According to DFT-r2SCAN, GdCoOs (Imma) has a μ_0M of 1.27 T and a spin polarisation P(E_F) of 40 %.
According to r2SCAN+U, MnO6Sr2Ti (#123) has a computed bandgap energy of 1.25 eV.